First-principles data

Formula & Space group & Method & Volume [Å³ per atom] \\
\hline
orthorhombic UGeTe$_{4}$ & No. 36 & HSE06+D3 & 30 \\
orthorhombic TiZnCs$_{2}$Te$_{4}$ & No. 70 & r2SCAN & 41 \\
NaGaTe2 & I-42d & r2SCAN & 34 \\
orthorhombic Sn$_{2}$CaTe$_{3}$ & No. 65 & r2SCAN & 33 \\
tetragonal In$_{2}$SiTe & No. 122 & HSE06+D3 & 30 \\
tetragonal Mg$_{12}$La$_{2}$O$_{15}$ & No. 115 & r2SCAN+U & 11 \\
Sc2CoIrSi2 & Pmc21 & r2SCAN & 15 \\
MnHfO3 & R3c & r2SCANh & 12 \\
tetragonal IrMg$_{2}$ & No. 139 & revTPSS & 16 \\
triclinic Bi$_{4}$La$_{2}$O$_{9}$ & No. 1 & r2SCAN & 18 \\
CsRb3Cd4Cl12 & Pm & r2SCAN+rVV10 & 28 \\
TlCrTe2 & R-3m & r2SCAN+rVV10 & 28 \\